Calculated properties

Calculations on the (211) tetragonal Ga2 Ta3 surface (P4/mbm) with DFT (r2SCAN) yield an electron work function of 4.48 eV.
With DFT (r2SCAN), we obtain for tetragonal O6 Sc2 Sr3 (I4/mmm) a shear modulus μ of 55 GPa and a Young's modulus of 141 GPa.
Calculations on trigonal yttrium oxysulfide with diffusion Monte Carlo on cohesion (with LDA's fixed nodes, against r2SCAN) yield a diffusion Monte Carlo correction to the cohesive energy of 0.10 eV/atom.
Calculations on YAlS3 (Ama2) with diffusion Monte Carlo on cohesion (with LDA's fixed nodes) yield a cohesive energy E_coh from diffusion quantum Monte Carlo of 5.17 eV/atom.
With DFT (r2SCAN), we obtain for tetragonal Nb1 Sn1 Zr1 (I4/mmm) a ρ of 7.89 g/cm³, an energy above the lowest-energy combination of other phases of -10 meV per atom, a cohesive energy of 5.59 eV/atom and a N(E_F) of 0.50 per eV per atom.
With r2SCAN+U, we obtain for fingerite (Cu11V6O26) a shear modulus μ of 44 GPa and a Young's modulus of 113 GPa.
Calculations on scheelite-type strontium molybdate with derived from r2SCAN and from AFQMC on cohesion (with the RPA's size correction) yield an E_coh/V (AFQMC) of 0.4017 eV/Å³.
Calculations on the (010) monoclinic Ba1 Se4 Si1 Sr1 surface (P21/m) with r2SCAN+rVV10 yield a surface energy σ of 0.43 J m-2.
Calculations on trigonal Cd5 S1 Te4 (P3m1) with r2SCAN+rVV10 yield a ρ of 5.63 g/cm³, an energy above the lowest-energy combination of other phases of 33 meV per atom and a cohesive energy of 2.51 eV/atom.
Calculations on LiAlAs2O7 (C2) with r2SCAN+rVV10 yield a shear modulus μ of 52 GPa and a Young's modulus of 137 GPa.
With r2SCAN+U, we obtain for tetragonal Cu1 Li1 O4 P1 (I-4) a bulk elastic modulus of 72 GPa.
Calculations on tetragonal Al8 Cu4 Y1 (I4/mmm) with DFT (r2SCAN) yield a cell volume per atom of 15.0 Å³/atom.
With DFT (r2SCAN), we obtain for the (01-1) triclinic Hf7 O16 Si1 surface (P1) a surface energy σ of 1.26 J m-2.
Calculations on the (301) tetragonal Ca1 In6 Ni4 surface (I-42m) (no spin) with DFT (r2SCAN) yield an electron work function of 3.98 eV.
With DFT (r2SCAN), we obtain for the (112) orthorhombic Fe1 Mn3 surface (Immm) an electron work function of 4.62 eV.
Calculations on half-Heusler LiAlSi with the relaxation of a second structure type (r2SCAN) yield a calculated Kohn–Sham gap of the ZrBeSi-type polymorph relative to the original structure of -0.31 eV and a volume change on transformation to the ZrBeSi-type structure of -8.2 %.
Calculations on orthorhombic Tb3 Te4 (Pbam) with DFT (r2SCAN) yield a cell volume per atom of 34.4 Å³/atom.
Calculations on trigonal Al1 Ca1 H1 Si1 (P3m1) with DFT (r2SCAN) yield a shear modulus μ of 43 GPa and a Young's modulus of 103 GPa.
With DFT (r2SCAN), we obtain for tetragonal Al1 Si2 Th2 (P4/mbm) a magnetization M of 0.00 μB per atom.
With DFT (r2SCAN), we obtain for the (010) orthorhombic As1 Be1 Cs1 O4 surface (Pna21) a surface energy σ of 0.44 J m-2.
Calculations on the (211) tetragonal Co2 In1 Zr2 surface (P4/mbm) with DFT (r2SCAN) yield a surface energy σ of 1.88 J m-2.
With hybrid DFT (HSE06), we obtain for monoclinic magnesium pyrovanadate (Mg2V2O7) (C2/c) a calculated lowest direct bandgap of 4.85 eV.
With DFT (r2SCAN), we obtain for tetragonal pentaniobium trisilicide (Nb5Si3) (I4/mcm) a magnetization M of 0.00 μB per atom.
With DFT (r2SCAN), we obtain for YRh2Si2 (I4/mmm) a magnetization M of 0.00 μB per atom.
With DFT (r2SCAN), we obtain for BaCrN2 (Cmce) a formation energy of -0.97 eV/atom.
With r2SCAN+rVV10, we obtain for rhombohedral Ba2 F1 N1 (R-3m) a ρ of 5.68 g/cm³, an energy above the lowest-energy combination of other phases of -16 meV per atom and a cohesive energy of 4.56 eV/atom.
Calculations on HfTa3C2 (P-3m1) with DFT (r2SCAN) yield a magnetization M of 0.00 μB per atom.
Calculations on orthorhombic Al2 Fe3 Ga1 (Pmmm) with DFT (r2SCAN) yield a formation energy of -0.16 eV/atom.
With DFT (r2SCAN), we obtain for the (100) surface plane of cubic magnesium orthogermanate (Mg2GeO4) (Fd-3m) a surface energy σ of 1.66 J m-2.
Calculations on TaMnAl (Cmcm) with DFT (r2SCAN) yield a shear modulus μ of 113 GPa and a Young's modulus of 270 GPa.
With DFT (r2SCAN), we obtain for Ruddlesden–Popper Ba3Zr2O7 a cell volume per atom of 16.1 Å³/atom.
Calculations on CdIn2SiAs4 (I-4) with DFT (r2SCAN) yield a cell volume per atom of 26.2 Å³/atom.